First-principles data

Mg2Cu2Ga3 in C2/m | DFT-r2SCAN | wavelength of the dip in reflectivity 500 nm | reflectivity at the dip wavelength 65 %